Crystal; Space group; System; experiment; Method; Remark; Result
Ag3 Mn3 Te8 V1; R-3m, no. 166; -; -; HLE17; -; "density of states within about 0.4 eV of the Fermi energy 0.429 states/eV per atom; near-EF spin polarization 67.93 %; largest on-site spin moment 4.129 μ_B"
Y2Ni2CGe2; C2/m; at 16 GPa; -; r2SCAN; -; "unit cell dimension a 10.38 Å; b 3.823 Å; cell parameter along the c axis 6.560 Å; mass per unit volume 7.375 g cm⁻³; mean nearest-neighbour (NN) spacing 2.125 Å; minimum first-shell distance around Ge 2.276 Å"
Cd1 Sc2 Zr1; P4/mmm, no. 123; +2.25% equibiaxial strain in (001); -; r2SCAN; -; lattice strain perpendicular to the (001) planes -2.894 %
Ga1 Pb1 Pt10; Pmmm, no. 47; -; -; r2SCAN; -; Debye temperature (elastic) 209.6 K
purple plague (AuAl2); -; sheared by +4.5% between the [001] and [110] axes; unstrained AuAl2 (Fm-3m): band gap 0 eV (a metal, no gap); HSE06; -; calculated VBM–CBM gap 0.00 eV
Au1 Cd1 Y4; P4/mmm, no. 123; -; -; r2SCAN; -; lowest ω_opt(Γ) (< 0 if imaginary) 50.08 1/cm
B1 Mg1 N3 Sr2; P4/mmm, no. 123; -; -; BEEF-vdW; -; calculated Eg^dir 0.766 eV
Al2 Ni1 Sr1; Cmcm, no. 63; -; -; LDA; doubtful: it includes the strain energy of another functional's geometry; enthalpy of formation -0.44 eV/atom
La2 Mn2 O5; Pbam, no. 55; fixed La2Cu2O5 cell; -; HSE06; -; largest on-site spin moment 3.956 μ_B
ordered NiS0.5Se0.5; Cmmm, no. 65; -; -; PBEsol+DMFT; -; "largest lasting magnetic moment of any d shell in the paramagnetic regime 0.367 μ_B; largest equal-time local magnetic moment of any d shell 1.048 μ_B; quasiparticle mass enhancement factor m*/mb 1.768"
Al1 P1 S1 Si1; P3m1, no. 156; -; -; rev-vdW-DF2; -; "hole effective mass mh* harmonically averaged over directions 0.470 m_0; Hill-averaged shear modulus GH 23.04 GPa; modulus of elasticity (Hill average) 57.27 GPa; elastic stiffness c11 137.8 GPa; elastic stiffness c12 30.01 GPa"
Au4 Zr1; I4/m, no. 87; (001) in-plane biaxial strain of +2%, no out-of-plane cell relaxation; -; r2SCAN; -; "mean nearest-neighbour (NN) spacing 2.904 Å; minimum first-shell distance around Au 2.893 Å; longest Au–X distance (X = first-shell neighbor) 3.122 Å"
C16H16N2Te4; P-1, no. 2; -; -; rVV10; doubtful: the gap is so narrow that the bands may be inverted; hole effective mass mh* harmonically averaged over directions 1.550 m_0
Ag1 Cu2 Rh1; Pmm2, no. 25; -; -; r2SCAN; -; "mass per unit volume 10.33 g cm⁻³; mean nearest-neighbour (NN) spacing 2.588 Å; unit cell dimension a 2.681 Å; b 8.732 Å; cell parameter along the c axis 4.640 Å; mean distance between the rhodium site and the 12 closest atoms 2.706 Å"
MnFe3Co3; Fmm2; +2.4% uniaxial strain along [010], other dimensions held; -; PBEsol; -; magnetic moment 2.01 Bohr magnetons per atom
PbHg2ZnTe4; R3m; -; -; r2SCAN; -; hole effective mass mh* harmonically averaged over directions 0.218 m_0